Simulation summary

At the MACE-MPA-0+D3(BJ) (machine-learned potential) level, orthorhombic InB₃N₂P₂ (Pmm2) (remark: doubtful: it relaxed to a cell whose proportions differ from the given one's by over 8%) shows a formation energy from the elements of 0.2 eV/atom.
According to GGA-PBEsol, monoclinic ZrHfSi₂O₈ (Pm) has a formation energy from the elements of -3.1 eV/atom.
According to GGA-PBEsol, tetragonal Rh₆WTa (P4/mmm) has a formation energy from the elements of -0.4 eV/atom.
According to GGA-PBE, trigonal Pb₃Cu₃Sb₂WO₁₄ (P321) has a formation energy from the elements of -1.1 eV/atom.
According to PET-OMat-S+D3(BJ) (machine-learned potential), tetragonal ordered Sc₀.₆Ga₀.₄N (I4/mmm) has a formation energy from the elements of -1.3 eV/atom.
At the GGA-PBE level, rhombohedral Ni₃PtSi₈ (R3̄m) shows a formation energy from the elements of -0.4 eV/atom.
At the GGA-PBE level, rhombohedral Sn₃Ge₂C₉ (R3m) shows a formation energy from the elements of 1.0 eV/atom.
According to rev-vdW-DF2, Sn4SSe2Te (Pm) has a formation energy from the elements of -0.4 eV/atom.